Simulation summary

According to r²SCAN+rVV10, H2SO4 in C2/c has an elastic constant (C46) of -1.6 GPa.

According to r²SCAN+U, F₉Mg₂NiTl₃ in No. 164 has an electrons per atom (filled shells, F 2p) of 5.7 and a band centre from the valence band top (filled shells, F 2p) of -3.37 eV.